Calculated properties

| Formula | Case | Theory | Remark | Vertical ionization energy from occupied level 31 (counted from the HOMO, degenerate levels as one) [eV] | Vertical ionization energy from occupied level 32 (counted from the HOMO, degenerate levels as one) [eV] | Vertical ionization energy from occupied level 33 (counted from the HOMO, degenerate levels as one) [eV] | Vertical ionization energy from occupied level 34 (counted from the HOMO, degenerate levels as one) [eV] | Vertical ionization energy from occupied level 35 (counted from the HOMO, degenerate levels as one) [eV] | Vertical ionization energy from occupied level 36 (counted from the HOMO, degenerate levels as one) [eV] |
|---|---|---|---|---|---|---|---|---|---|
| gaseous Ir(hfac)(C2H4)2 | name: bis(ethylene)(hexafluoroacetylacetonato)iridium | G0W0@ωB97X-D3(BJ)//ωB97X-D3(BJ) | not checked against measurements | 20.6 | 21.2 | 22.2 | 23.9 | 24.4 | 24.8 |